| compound | symmetry | functional | unit cell dimension a [Å] | unit-cell edge length b [Å] | cell parameter along the c axis [Å] | mass per unit volume [g/cm3] | mean nearest-neighbour distance [Å] | average distance between each S atom and its closest neighbour [Å] |
|---|---|---|---|---|---|---|---|---|
| BaMgS2 | No. 59 | HSE | 4.237 | 5.045 | 9.496 | 3.694 | 2.644 | 2.502 |